Simulation summary

Calculations on Pt incorporated on the Ni sublattice (Pt<sub>Ni</sub>) in Ni<sub>3</sub>W (No. 223) (x_Pt = 4.17%) with SG4 yield a DOS near E<sub>F</sub> (about ±0.4 eV) of 0.407 states/eV per atom.

With HSE, we obtain for Bi incorporated on the Ge sublattice (Bi<sub>Ge</sub>) in Hf<sub>2</sub>Ge (No. 140) (1 out of 8) a DOS near E<sub>F</sub> (about ±0.4 eV) of 0.268 states/eV per atom.

Calculations on a neutral H interstitial in Sr3AlO (Pm-3m) (40-atom cell) with r²SCAN yield a DOS near E<sub>F</sub> (about ±0.4 eV) of 0.588 states/eV per atom.

With DFT-LDA, we obtain for In<sub>5</sub>NAsPSb<sub>2</sub> (No. 6) a DOS near E<sub>F</sub> (about ±0.4 eV) of 0.125 states/eV per atom.

Calculations on Sn3Sb4 (C2/m) with HSE yield a DOS near E<sub>F</sub> (about ±0.4 eV) of 0.287 states/eV per atom.

With HSE, we obtain for a neutral Co-site vacancy (V<sub>Co</sub>) in CuCo<sub>4</sub>Ta (No. 216) (calculated in a cell of 24 atoms) (remark: doubtful: the run may have ended in a false, metastable or unconverged electronic or spin state) a DOS near E<sub>F</sub> (about ±0.4 eV) of 0.386 states/eV per atom, a degree of spin polarisation around E<sub>F</sub> of -18.78 %, a total spin magnetic moment of the cell of 24.03 μB and a largest on-site spin moment of 1.977 μB.

With HSE, we obtain for Nb substituting for Ti (6-fold site) in Ti2Co (Fd-3m) (1 in 16) a DOS near E<sub>F</sub> (about ±0.4 eV) of 0.669 states/eV per atom.

Calculations on W incorporated on the Mo sublattice (W<sub>Mo</sub>) in MoNb<sub>4</sub>Si<sub>3</sub> (No. 15) (1 out of 4) with GGA-PBEsol yield a DOS near E<sub>F</sub> (about ±0.4 eV) of 0.577 states/eV per atom.